{"formula": "LiZn2ScS4", "sg": "Pmn21", "xc": "r2SCAN+rVV10", "ρ [g/cc]": 3.10, "energy relative to the most stable decomposition products [meV per atom]": 136, "energy of cohesion [eV atom⁻¹]": 4.06}
{"formula": "BaRuO4 (barium ruthenium oxide)", "sg": "I4_1/amd", "xc": "HSE06", "computed E_g (direct) [eV]": 2.32}
{"formula": "Be8MgC3N2", "sg": "P-3m1", "xc": "r2SCAN", "E_form [eV atom⁻¹]": -0.61}
{"formula": "Zr2MoO7 (zirconium molybdenum oxide)", "sg": "P2_1/c", "xc": "r2SCAN+rVV10", "ρ [g/cc]": 5.40, "energy relative to the most stable decomposition products [meV per atom]": 16, "energy of cohesion [eV atom⁻¹]": 6.90}